We ran PBEsol on CaRu2HfO6 (R32) and found that its density of states within about 0.2 eV of the Fermi energy is 0.536 states/eV per atom, its spin polarization ratio near the Fermi energy is -50.13 % and its largest on-site spin moment is 0.733 Bohr magnetons.

When AlBNSb (R3m) is calculated with PBEsol, the density of states within about 0.2 eV of the Fermi energy is 0.147 states/eV per atom and the average Fermi velocity is 5.249 10⁵ m/s.

When Se (elemental selenium) (C2/m) is calculated with LDA (remark: doubtful: the k-mesh, or the interpolation on it, may be too coarse), the density of states within about 0.2 eV of the Fermi energy is 0.214 states/eV per atom and the average Fermi velocity is 6.032 10⁵ m/s.

When Y₂Mg₃Ag₅ (Amm2) (on the lattice of Y2Mg3Cd5) is calculated with PBEsol, the density of states within about 0.2 eV of the Fermi energy is 0.727 states/eV per atom.

We ran PBE on CrSi (chromium monosilicide) (P2₁3) and found that its density of states within about 0.2 eV of the Fermi energy is 1.046 states/eV per atom.

When ZrTi3Si4 (Pm) (+3.6% biaxial strain in the (001) plane, other dimensions held) is calculated with PBEsol, the density of states within about 0.2 eV of the Fermi energy is 0.334 states/eV per atom, the strain energy is 41.45 meV per atom and the average in-plane stress (tensile positive) is 11.36 GPa.

When Ta2GaAl (Cmmm) is calculated with PBE, the density of states within about 0.2 eV of the Fermi energy is 0.407 states/eV per atom and the average Fermi velocity is 5.540 10⁵ m/s.

When Ti₂PtNiSi₄ (Pm) (+1.6% biaxial strain in the (001) plane) is calculated with r2SCAN, the density of states within about 0.2 eV of the Fermi energy is 0.325 states/eV per atom.

When RhCuAl2 (P4mm) (+1% biaxial strain in the (001) plane) is calculated with r2SCAN, the density of states within about 0.2 eV of the Fermi energy is 0.429 states/eV per atom and the average Fermi velocity is 4.956 10⁵ m/s.

We ran r2SCAN on CoAu₂CuSn₄ (P2/m) (+0.75% uniaxial strain along [001]) and found that its density of states within about 0.2 eV of the Fermi energy is 0.483 states/eV per atom, its strain energy is 0.363 meV per atom and its σ_uniaxial (tensile > 0) is 0.727 GPa.

Experimentally, Ir (Fm-3m) has a shear modulus of 209 GPa (fcc), a Young's modulus of 515 GPa (fcc), a C11 of 600 GPa (single crystal, 294 K) and a C12 of 242 GPa (fcc, 298 K). When fcc iridium (Fm3̄m) is calculated with LDA, the density of states within about 0.2 eV of the Fermi energy is 0.905 states/eV per atom, the average Fermi velocity is 7.981 10⁵ m/s, the shear modulus (VRH average) is 248.8 GPa, the VRH-averaged elastic modulus E is 619.5 GPa, the c11 is 668.7 GPa and the c12 is 272.3 GPa.

We ran PBE+D3(BJ) on SnMoSSe3 (P3m1) and found that its density of states within about 0.2 eV of the Fermi energy is 0.194 states/eV per atom.

When KMg₂Ga (F4̄3m) is calculated with r2SCAN, the density of states within about 0.2 eV of the Fermi energy is 0.509 states/eV per atom and the average Fermi velocity is 6.386 10⁵ m/s.

We ran PBEsol on NdRh₃C (Pm3̄m) (remark: doubtful) and found that its density of states within about 0.2 eV of the Fermi energy is 5.032 states/eV per atom.

We ran PBEsol on Zn₃PAs (Pmm2) and found that its density of states within about 0.2 eV of the Fermi energy is 0.116 states/eV per atom.

When ZrMoS₄ (P6̄m2) (on the lattice of ZrMoSe4) is calculated with rVV10 (remark: doubtful), the density of states within about 0.2 eV of the Fermi energy is 0.216 states/eV per atom.

We ran GFN1-xTB (tight binding) on a 2D slab of Nb₂MoReSeS₇ (+1.5% biaxial strain in its plane) and found that its density of states within about 0.2 eV of the Fermi energy is 0.488 states/eV per atom, its strain energy is 3.618 meV per atom and its mean in-plane stress (σxx + σyy)/2 (negative in compression) is 1.242 N/m.

When Cs2AgInI6 (P4/mmm) is calculated with PBEsol, the density of states within about 0.2 eV of the Fermi energy is 0.143 states/eV per atom.

When MoPAs (Cm) (+2.4% uniaxial strain along [100]) is calculated with PBE, the density of states within about 0.2 eV of the Fermi energy is 0.319 states/eV per atom, the strain energy is 7.961 meV per atom and the σ_uniaxial (tensile > 0) is 6.382 GPa.

We ran vdW-DF-cx on LuCu2Li (Fm-3m) and found that its density of states within about 0.2 eV of the Fermi energy is 0.673 states/eV per atom, its average Fermi velocity is 5.435 10⁵ m/s, its shear modulus (VRH average) is 13.35 GPa, its VRH-averaged elastic modulus E is 37.88 GPa, its c11 is 91.97 GPa and its c12 is 70.52 GPa.

When Al (Fm-3m) is measured, the shear modulus is 25 GPa and the Young's modulus is 69 GPa (293 K). When hcp Al (P63/mmc) is calculated with optB88-vdW, the density of states within about 0.2 eV of the Fermi energy is 0.410 states/eV per atom, the average Fermi velocity is 15.57 10⁵ m/s, the shear modulus (VRH average) is 8.81 GPa, the VRH-averaged elastic modulus E is 25.26 GPa, the c11 is 89.32 GPa and the c12 is 53.75 GPa.

We ran LDA on PbSiAs₂ (R3m) and found that its density of states within about 0.2 eV of the Fermi energy is 0.076 states/eV per atom.

We ran PBE on CaHfRu₄Ge₄ (C2/m) (+3.6% shear strain between [001] and [010]) and found that its density of states within about 0.2 eV of the Fermi energy is 0.543 states/eV per atom, its strain energy is 5.433 meV per atom and its shear stress is 2.749 GPa.

We ran RPBE on InBAsSb (Pmm2) (+1% biaxial strain in the (001) plane) and found that its density of states within about 0.2 eV of the Fermi energy is 0.450 states/eV per atom, its average Fermi velocity is 6.306 10⁵ m/s, its strain energy is 1.159 meV per atom and its average in-plane stress (tensile positive) is 0.744 GPa.